CdTe (F-43m), under (110)[001] shear, all other stress components relaxed; r2SCAN meta-GGA (remark: this method missed its lab check; the crystal gives way abruptly); ideal shear strength (ISS) taken as the first peak in true stress: 5.00 GPa